{"compound": "(100) LaPd2Sb2 surface", "space_group": "No. 129", "system": "4.6 Å slab", "method": "r2SCAN", "surface energy σ [J/m²]": 0.7}
{"compound": "In3AlO6", "space_group": "P-6m2", "system": "(11-20) surface, 5.1 Å film", "method": "HSE06", "surface energy σ [J/m²]": 1.2}
{"compound": "Ba3SiCl2", "space_group": "Immm", "system": "(100) surface, 4.7 Å film", "method": "HSE06", "remark": "doubtful: it includes the strain energy of another functional's geometry", "surface energy σ [J/m²]": 0.4}
{"compound": "(100) YRh2Zn4 surface", "space_group": "No. 136", "system": "3.7 Å slab", "method": "HSE06", "remark": "doubtful: it includes the strain energy of another functional's geometry", "surface energy σ [J/m²]": 1.4}
{"compound": "(001) ZrPtSi2 surface", "space_group": "No. 63", "system": "3.9 Å slab", "method": "PBEsol", "surface energy σ [J/m²]": 1.8}
{"compound": "(100) Mn2Zr2CGe2 surface", "space_group": "No. 139", "system": "5.7 Å slab", "method": "HSE03", "remark": "doubtful: it includes the strain energy of another functional's geometry", "surface energy σ [J/m²]": 1.7}
{"compound": "CsSnSbBr6", "space_group": "P312", "system": "(11-20) surface, 7.4 Å film", "method": "r2SCAN", "surface energy σ [J/m²]": 0.1}
{"compound": "In2CoNiSb2", "space_group": "R3m", "system": "(11-20) surface, 4.3 Å film", "method": "r2SCAN", "surface energy σ [J/m²]": 0.8}